* HfSnSe2Te2 (C2/m), (100) surface, slab thickness = 18.6 Å: HSE06 calculated Eg 0.0 eV